DFT-HSE06 gives a Ga dangling bond (backed by three N) with added O near the interface of SiO2 on the polar faces of GaN (0.6 Å into the GaN from interface 1, the Ga face, (0001), of GaN against SiO2) (remark: one site in one model; a lower structure may be missing; the passivant also bonds to other atoms; a nearby site is lower; a lower state of another sort isn't counted; this method missed its lab check) a thermodynamic charge transition level ε(+1/-1) referenced to the GaN valence band maximum of 0.97 eV. DFT-HSE06 gives a Si dangling bond (backed by three N) with P in place of the Si near the interface of Si3N4 on the polar faces of GaN (1.0 Å into the amorphous Si3N4 from interface 2, the N face, (000-1), of GaN against Si3N4) (remark: one site in one model; the glass itself may hold the carrier; this method missed its lab check) a thermodynamic charge transition level ε(0/-1) referenced to the GaN valence band maximum of 3.12 eV. DFT-HSE06 gives N-vacancy defect near the interface between Al2O3 and GaN(0001) (3.5 Å into the GaN from interface 2, the N face, (000-1), of GaN against Al2O3, at a site bonded to 4 Ga) (remark: one site in one model; a metastable level; not converged with the cell's size; this method missed its lab check) a thermodynamic charge transition level ε(+3/+2) referenced to the GaN valence band maximum of 0.73 eV, a distance below the GaN CBM of the Fermi level at which charge states +3 and +2 have equal formation energy of 2.48 eV, a +3/+2 trap level above the valence band edge of amorphous Al2O3 of 2.20 eV and a separation between the amorphous Al2O3 conduction-band edge and the +3/+2 trap level, EC − Et of 3.23 eV.